First-principles data

* Co(acac)3 adsorbed on Si-terminated CoSi2(111) precovered with 2.0 acac per nm², 1.49 nm² cell, acac: acetylacetonate: rev-vdW-DF2 longest C-C bond length within the adsorbate 1.51 Å, longest Co-O bond length within the adsorbate 1.90 Å, C-O bond length within the adsorbate 1.28 Å
* Al(CH3CH(CH2)CH3)(acac) adsorbed on Al/Ru-terminated RuAl(110), acac: acetylacetonate: rev-vdW-DF2 longest C-C bond length within the adsorbate 1.54 Å, C-H bond length within the adsorbate 1.15 Å, longest Al-O bond length within the adsorbate 1.89 Å, C-O bond length within the adsorbate 1.41 Å